rev-vdW-DF2 predicts that the point defect Ge$_{In}$ in Sc$_3$In$_2$Al [P4/mmm] (1/8 substitution) (remark: doubtful: it includes the strain energy of another functional's geometry) has a substitutional energy of -0.18 eV.

DFT-LDA gives the point defect Ga$_{Cd}$ in CdGeN$_2$ [I$\bar{4}$2d] (1/10 substitution) (remark: doubtful: it includes the strain energy of another functional's geometry) a substitutional energy of -0.37 eV.

DFT (PBEsol) gives the point defect Mn$_{Ni}$ (site 2 of 2) in TiWNi$_2$Si$_2$ [P2$_1$/m] (1/8 substitution) a substitutional energy of 0.26 eV.

r2SCAN meta-GGA gives the point defect Bi$_{Ba}$ in Ruddlesden-Popper Ba$_2$ZrO$_4$ (1/10 substitution) a substitutional energy of 5.54 eV.

OFR2 gives the point defect Mo$_{Ni}$ in NiSi [Pmmn] (1/16 substitution) (remark: doubtful: it includes the strain energy of another functional's geometry) a substitutional energy of 0.98 eV.

MACE-MPA-0 (machine-learned potential) gives the point defect Mn$_{Co}$ in Ti$_3$NbRu$_3$Co [Amm2] (1/4 substitution) a substitutional energy of -0.36 eV.

MACE-MPA-0 (machine-learned potential) predicts that the point defect K$_{Ba}$ in BaTa$_4$O$_6$ [P4/mmm] (1/4 substitution) has a substitutional energy of 0.66 eV.

DFT (PBEsol) gives K substituting for Ba in BaCa3Ir [R-3m] (1 in 7) a substitutional energy of 0.27 eV.

DFT (PBEsol) gives the point defect Al$_{Hg}$ in ordered Cd$_{0.5}$Hg$_{0.5}$S [R3m] (1/7 substitution) a substitutional energy of -1.63 eV.

r2SCAN+SOC gives Li substituting for Ga in LaRu2Ga2B [P4/mmm] (1 in 8) (remark: doubtful: it includes the strain energy of another functional's geometry) a substitutional energy of 1.38 eV.

SevenNet-l3i5 (machine-learned potential) predicts that the point defect N$_{C}$ in Ge$_6$Si$_3$C [I$\bar{4}$m2] (1/5 substitution) has a substitutional energy of -0.69 eV.

MS1 gives Sb substituting for P in CsRbCd2P2 [P-3m1] (1 in 8) (remark: doubtful: it includes the strain energy of another functional's geometry) a substitutional energy of -0.04 eV.

DFT (PBEsol) predicts that Hf substituting for Sr in SrMgAuAg [R3m] (1 in 13) has a substitutional energy of 1.65 eV.

HSE06 hybrid DFT gives the point defect Se$_{As}$ in CrAs$_2$ [Pnn2] (1/24 substitution) (remark: doubtful: it includes the strain energy of another functional's geometry) a substitutional energy of -0.57 eV.

PET-OMat-S (machine-learned potential) gives the point defect Cr$_{Fe}$ in FeRh$_2$Se$_4$ [P$\bar{1}$] (1/4 substitution) a substitutional energy of -0.52 eV.

HSE06 hybrid DFT gives the point defect Bi$_{Te}$ (site 1 of 2) in ordered PbS$_{0.4}$Te$_{0.6}$ [C2/m] (1/9 substitution) (remark: doubtful: it includes the strain energy of another functional's geometry) a substitutional energy of 1.91 eV.

DFT (PBEsol) predicts that the point defect Bi$_{Se}$ in PbSe$_2$ [I4/mcm] (1/16 substitution) has a substitutional energy of 0.86 eV.

r2SCAN+D3(BJ) gives the point defect Nb$_{Ta}$ (12-fold site) in Ta$_3$B$_4$ [Immm] (1/15 substitution) a substitutional energy of -0.14 eV.

PET-OMat-S (machine-learned potential) predicts that the point defect Ca$_{Na}$ in CsNaPH [P3m1] (1/9 substitution) has a substitutional energy of -0.28 eV.

HSE06 hybrid DFT predicts that the point defect Fe$_{B}$ (6-fold site) in alpha-B (1/48 substitution) has a substitutional energy of 4.15 eV.

r2SCAN+rVV10 gives the point defect Ru$_{Ta}$ (13-fold site) in Ta$_2$Se [P4/nmm] (1/16 substitution) a substitutional energy of 0.48 eV.

r2SCAN meta-GGA gives the point defect Sn$_{V}$ in V$_4$AlSe$_8$ [F$\bar{4}$3m] (1/8 substitution) (remark: doubtful: the cells may be in different spin or electronic states, so their differences needn't come from the stated change) a substitutional energy of 0.94 eV.

MACE-MPA-0 (machine-learned potential) predicts that Si substituting for Au in L10 AuCu [P4/mmm] (1 in 16) has a substitutional energy of 0.37 eV.

r2SCAN meta-GGA gives the point defect Zn$_{In}$ in Ca$_2$Au$_3$InGa$_4$ [P$\bar{4}$m2] (1/4 substitution) a substitutional energy of 0.05 eV.